{"formula": "ZnPSeS₂", "sg": "C2/m", "case": "at 300 K", "xc": "r2SCAN+rVV10", "intragranular κ_lat along the a axis (grain size 100 nm) [W/m·K]": 1.0, "lattice contribution to the thermal conductivity along b within one grain of size 100 nm [W/m·K]": 1.2, "phonon thermal conductivity in the c direction inside one 100 nm grain [W/m·K]": 0.57}
{"formula": "Cu₃NaTe₂", "sg": "R-3m", "xc": "r2SCAN", "vibrational frequency with the highest IR intensity [cm^-1]": 120, "maximum IR mode intensity [km/mol]": 201, "total intensity of the IR-active modes [km/mol]": 676, "wavenumber of the highest-lying longitudinal polar phonon [cm^-1]": 203}
{"formula": "MnMg₄O₅", "sg": "C2/m", "xc": "r2SCAN+U and HSE06", "wavenumber of the highest-lying longitudinal polar phonon [cm^-1]": 691}
{"formula": "InAuS₂", "sg": "P6₃/mmc", "xc": "r2SCAN + SOC", "remark": "The undoped crystal's own electrons and holes change the coefficient by 10 μV/K or more up to 10¹⁸ per cm³ at 900 K, and the second set's often at heavier doping and lower temperature too. Those values hang on the gap, and on giving electrons and holes the same relaxation time. r2SCAN usually makes a gap too narrow. HSE06 gives these bands a gap of 1.82 eV", "relaxation-time-normalized electrical conductivity of the undoped crystal at 900 K [×10¹⁸ per Ω m s]": 0.0065}
{"formula": "SnPdSe₃", "sg": "C2/m", "case": "at 300 K", "xc": "r2SCAN+rVV10", "phonon frequency at which cumulative κ_lat reaches 50% of the total [cm^-1]": 51, "phonon frequency at which cumulative κ_lat reaches 90% of the total [cm^-1]": 99}
{"formula": "BaAg2F8", "sg": "I-4", "xc": "r2SCAN", "highest longitudinal piezoelectric constant e [C/m2]": 0.25, "largest longitudinal piezoelectric charge coefficient [pC/N]": 12.9, "magnitude of d_h [pC/N]": 0.0, "maximum g_33 over all directions [mV m/N]": 209, "largest electromechanical coupling k_t² [%]": 2.6, "largest squared electromechanical coupling factor for thickness-shear vibration [%]": 7.9}
{"formula": "SnSiSe₄", "sg": "P-42c", "xc": "r2SCAN and r2SCAN+rVV10", "wavenumber of the highest-lying longitudinal polar phonon [cm^-1]": 467}
{"formula": "stannite copper zinc germanium sulfide", "xc": "r2SCAN", "rms displacement of S along one axis at 0 K [pm]": 4.9, "rms displacement of S along one axis at room temperature [pm]": 8.8, "rms displacement of Cu along one axis at 0 K [pm]": 5.2, "rms displacement of Cu along one axis at room temperature [pm]": 11.6, "rms displacement of Zn along one axis at 0 K [pm]": 4.8, "rms displacement of Zn along one axis at room temperature [pm]": 10.3}
{"formula": "CaSn2Se3", "sg": "Immm", "xc": "r2SCAN and r2SCAN+rVV10", "ion-clamped dielectric constant": 16.2, "refractive index": 4.03, "birefringence Δn": 1.167, "optical reflectivity at photon energies below E_g": 0.363, "α_e [Å³ per formula unit]": 32.0, "wavenumber of the highest-lying longitudinal polar phonon [cm^-1]": 219}
{"formula": "Ge₂AsS₂", "sg": "C2/m", "xc": "HSE06 + SOC", "Seebeck coefficient α (undoped, direction of maximum σ, T = 300 K) [uV/K]": 6, "Seebeck coefficient α (undoped, direction of maximum σ, T = 600 K) [uV/K]": 11, "Seebeck coefficient α (undoped, direction of maximum σ, T = 900 K) [uV/K]": 16, "undoped Seebeck coefficient along the second-best conducting direction at room temperature [uV/K]": 4, "undoped Seebeck coefficient along the second-best conducting direction at 600 K [uV/K]": 7, "undoped Seebeck coefficient along the second-best conducting direction at 900 K [uV/K]": 10}
{"formula": "YCuSeS", "sg": "P3m1", "xc": "r2SCAN", "rms displacement of Y along c at 298 K [Å]": 0.104, "rms displacement of Y perpendicular to c at 298 K [Å]": 0.085, "rms displacement of Cu along c at 298 K [Å]": 0.108, "rms displacement of Cu perpendicular to c at 298 K [Å]": 0.129, "rms displacement of Se along c at 298 K [Å]": 0.091, "rms displacement of Se perpendicular to c at 298 K [Å]": 0.086}
{"formula": "double perovskite barium indium tantalate", "xc": "r2SCAN", "mean Ba on-site force constant [N/m]": 99, "mean In on-site force constant [N/m]": 273, "mean Ta on-site force constant [N/m]": 486, "mean O on-site force constant [N/m]": 176}
{"formula": "calcium copper oxychloride (Ca₂CuO₂Cl₂)", "sg": "I4/mmm", "xc": "r2SCAN and HSE06", "vibrational frequency with the highest IR intensity [cm^-1]": 630, "maximum IR mode intensity [km/mol]": 986, "total intensity of the IR-active modes [km/mol]": 3103, "wavenumber of the highest-lying longitudinal polar phonon [cm^-1]": 684}
{"formula": "Ag2MnGaSe4", "sg": "I-4", "case": "at 300 K", "xc": "r2SCAN+rVV10", "remark": "metallic, and in good metals electrons carry most of the heat; the lattice part leaves out scattering by electrons, so may be too high", "phonon thermal conductivity along the a axis [W/m·K]": 1.0, "lattice thermal conductivity along the b axis [W/m·K]": 1.0, "κ_ph ∥ c [W/m·K]": 1.0}
{"formula": "Sr2ZrO4", "sg": "Pbam", "case": "holes", "xc": "HSE06 + SOC", "peak thermoelectric power factor per relaxation time at room temperature [×10¹⁰ W/(m K² s)]": 11, "peak thermoelectric power factor per relaxation time at 600 K [×10¹⁰ W/(m K² s)]": 19, "peak thermoelectric power factor per relaxation time at 900 K [×10¹⁰ W/(m K² s)]": 24}
{"formula": "chalcopyrite silver gallium sulfide", "sg": "I-42d", "case": "p-type transport", "xc": "r2SCAN + SOC", "Seebeck coefficient at 600 K and a carrier concentration of 1e+18 cm⁻³ [uV/K]": 716, "Seebeck coefficient at 600 K and a carrier concentration of 1e+19 cm⁻³ [uV/K]": 518, "Seebeck coefficient at 600 K and a carrier concentration of 1e+20 cm⁻³ [uV/K]": 327, "Seebeck coefficient at 600 K and a carrier concentration of 1e+21 cm⁻³ [uV/K]": 158}
{"formula": "ScYTeO₆", "sg": "P-31c", "case": "conduction electrons", "xc": "r2SCAN + SOC", "Seebeck coefficient at 600 K and a carrier concentration of 1e+18 cm⁻³ [uV/K]": -743, "Seebeck coefficient at 600 K and a carrier concentration of 1e+19 cm⁻³ [uV/K]": -545, "Seebeck coefficient at 600 K and a carrier concentration of 1e+20 cm⁻³ [uV/K]": -348, "Seebeck coefficient at 600 K and a carrier concentration of 1e+21 cm⁻³ [uV/K]": -161}
{"formula": "CrCu₂BaS₄", "sg": "I222", "xc": "r2SCAN", "remark": "has imaginary modes", "most imaginary phonon frequency [cm^-1]": -40}
{"formula": "AcNaPo₂", "sg": "R-3m", "case": "at 300 K", "xc": "r2SCAN+rVV10", "lattice component of thermal conductivity (κ_l) [W/m·K]": 1.3, "k_L (no isotope scattering) [W/m·K]": 1.3, "κ_ph with boundary scattering for 100 nm grains [W/m·K]": 1.1, "thermal diffusivity α (lattice only) [mm²/s]": 1.3, "C_V [MJ/(m³ K)]": 1.06, "specific-heat-weighted anharmonic phonon linewidth in percent of frequency": 3.8}
{"formula": "monocarbonate AFm (Ca₄Al₂(CO₃)(OH)₁₂·5H₂O)", "xc": "r2SCAN and r2SCAN+rVV10", "RI for light linearly polarised in the direction θ = 65° (from z), φ = 101° (from x)": 1.560, "RI for light linearly polarised in the direction θ = 29° (from z), φ = −48° (from x)": 1.589, "RI for light linearly polarised in the direction θ = 77° (from z), φ = −163° (from x)": 1.592}
{"formula": "MnLa₄OSe₆", "sg": "P6₃mc", "xc": "r2SCAN", "average linear thermal expansivity at room temperature [ppm/K]": 14.1, "mean CLTE, 300 K to 1000 K [ppm/K]": 14.5, "mean linear CTE at room temperature (full QHA) [ppm/K]": 15.6, "average Gruneisen parameter at room temperature": 1.76, "thermal pressure slope α_V·K_T at room temperature [MPa/K]": 2.8, "zero-point volume expansion [% of volume]": 0.38}
{"formula": "K₂S₂O₅", "sg": "P2₁/m", "xc": "r2SCAN", "one-dimensional r.m.s. amplitude of vibration of potassium atoms at 0 K [Å]": 0.065, "one-dimensional r.m.s. amplitude of vibration of sulfur atoms at 0 K [Å]": 0.055, "one-dimensional r.m.s. amplitude of vibration of oxygen atoms at 0 K [Å]": 0.079}
{"formula": "RuTi₂Sr₃O₉", "sg": "P-3m1", "xc": "r2SCAN", "remark": "has imaginary modes; may be too low, without LO-TO splitting", "high-frequency edge of the phonon DOS [cm^-1]": 822}
{"formula": "HfCa₂O₄", "sg": "Pbam", "xc": "r2SCAN", "temperature coefficient of the conduction band edge at room temperature (fixed lattice) [meV/K]": -0.29, "zero-point shift ΔE_CBM excluding lattice expansion [meV]": -210, "conduction band edge shift at room temperature (fixed lattice) [meV]": -251}
{"formula": "half-Heusler CuMgSb", "case": "p-type transport", "xc": "r2SCAN + SOC", "remark": "The undoped crystal's own electrons and holes change the coefficient by 10 μV/K or more up to 10²¹ per cm³ at 300 K, up to 10²¹ at 600 K and up to 10²¹ at 900 K, and the second set's often at heavier doping and lower temperature too. Those values hang on the overlap, and on giving electrons and holes the same relaxation time. r2SCAN can close a real gap. HSE06 gives these bands no gap", "Seebeck coefficient at 600 K and a carrier concentration of 1e+18 cm⁻³ [uV/K]": 0, "Seebeck coefficient at 600 K and a carrier concentration of 1e+19 cm⁻³ [uV/K]": 0, "Seebeck coefficient at 600 K and a carrier concentration of 1e+20 cm⁻³ [uV/K]": 2, "Seebeck coefficient at 600 K and a carrier concentration of 1e+21 cm⁻³ [uV/K]": 23}
{"formula": "tetragonal strontium nickel molybdate", "case": "at 300 K", "xc": "r2SCAN+U", "intragranular κ_lat along the a axis (grain size 100 nm) [W/m·K]": 2.2, "lattice contribution to the thermal conductivity along b within one grain of size 100 nm [W/m·K]": 2.2, "phonon thermal conductivity in the c direction inside one 100 nm grain [W/m·K]": 2.7}
{"formula": "Mg14CdZnO16", "sg": "Pmmm", "case": "at 300 K", "xc": "r2SCAN", "third-order force as a percentage of the second-order force for classical thermal displacements": 13, "Γ_4ph as a percentage of Γ_total for heat-carrying phonons": 4}
{"formula": "Ba(NH3)(BH4)2", "sg": "Pnma", "case": "electrons", "xc": "r2SCAN + SOC", "Seebeck coefficient at room temperature and a carrier concentration of 1e+18 cm⁻³ [uV/K]": -670, "Seebeck coefficient at room temperature and a carrier concentration of 1e+19 cm⁻³ [uV/K]": -473, "Seebeck coefficient at room temperature and a carrier concentration of 1e+20 cm⁻³ [uV/K]": -278, "Seebeck coefficient at room temperature and a carrier concentration of 1e+21 cm⁻³ [uV/K]": -99}
{"formula": "SnZrNi₂O₆", "sg": "R3", "xc": "r2SCAN+U", "Ni-projected mean phonon frequency [cm^-1]": 220, "Zr-projected mean phonon frequency [cm^-1]": 218, "Sn-projected mean phonon frequency [cm^-1]": 211, "O-projected mean phonon frequency [cm^-1]": 444}
{"formula": "barium borophosphate (BaBPO₅)", "sg": "P3₁21", "case": "p-type transport", "xc": "r2SCAN + SOC", "Seebeck coefficient at room temperature and a carrier concentration of 1e+18 cm⁻³ [uV/K]": 616, "Seebeck coefficient at room temperature and a carrier concentration of 1e+19 cm⁻³ [uV/K]": 418, "Seebeck coefficient at room temperature and a carrier concentration of 1e+20 cm⁻³ [uV/K]": 231, "Seebeck coefficient at room temperature and a carrier concentration of 1e+21 cm⁻³ [uV/K]": 81}
{"formula": "In₂Zn₂S₅", "sg": "P6₃mc", "case": "at 300 K", "xc": "r2SCAN+rVV10", "third-order force as a percentage of the second-order force for classical thermal displacements": 20, "Γ_4ph as a percentage of Γ_total for heat-carrying phonons": 9, "percentage contribution of tunneling to thermal conductivity": 4}
{"formula": "spinel zinc rhodium oxide", "case": "conduction electrons", "xc": "HSE06 + SOC", "peak thermoelectric power factor per relaxation time at room temperature [×10¹⁰ W/(m K² s)]": 18, "peak thermoelectric power factor per relaxation time at 600 K [×10¹⁰ W/(m K² s)]": 50, "peak thermoelectric power factor per relaxation time at 900 K [×10¹⁰ W/(m K² s)]": 83}